Computed values

clean Cu(111), Br atom (bonded to 3 Cu of the surface; one of 2 alike) of reacted SnBr4 (split into Br2Sn (on Cu) and 2 × Br (on Cu)), surface coverage 1.14 nm⁻² by RPBE ΔSCF on r2SCAN+rVV10 geometries (remark: not checked against measurements; other products may be lower) → chemical shift of the bromine 3d5/2 binding energy relative to bromine bonded to tin in SnBr4 vapour, corrected by adding the work function of the adsorbate-free surface -2.74 eV
hydroxylated α-Al2O3(0001) surface with 15.3 bridging OH groups per nm², Br atom (bonded to B; accepting 2 H bonds from O; one of 3 alike) of intact adsorbed BBr3, surface coverage 0.73 nm⁻² by HSE06 ΔSCF on r2SCAN+rVV10 geometries (remark: not checked against measurements; a bond of the surface opens) → Br 3d5/2 BE shift (reference: Br attached to B in BBr3 vapor) -3.21 eV
dehydrated amorphous SiO2 with strained, exposed Si sites and 1.4 free OH/nm², Br atom (bonded to Hf; one of 4 alike) of intact adsorbed HfBr4, surface coverage 0.69 nm⁻² by PBEsol ΔSCF on r2SCAN+rVV10 geometries (remark: not checked against measurements; one small patch, and a learned potential made the glass; the surface is metastable, as it has a lower form; at best metastable, as a reacted form is lower) → Br 3d5/2 BE shift (reference: Br attached to Hf in HfBr4 vapor) -1.07 eV
amorphous Si3N4 (NH2: 4.3 nm⁻², NH: 4.3 nm⁻²), Br atom (no bond to the surface; accepting 3 H bonds from N) of reacted HBr (split into Br (with no bond to the surface) and H (on N)), surface coverage 0.86 nm⁻² by HSE06 ΔSCF on r2SCAN+rVV10 geometries (remark: not checked against measurements; one small patch, and a learned potential made the glass; the surface is metastable, as it has a lower form; other products may be lower) → Br 3d5/2 BE shift (reference: Br attached to H in HBr vapor) -6.08 eV